First-principles data

| Compound | Space group | Theory | Remark | avg. Fermi velocity vF [10⁵ m/s] |
|---|---|---|---|---|
| Ba2SrCa | Cmmm | PBEsol | doubtful | 2.691 |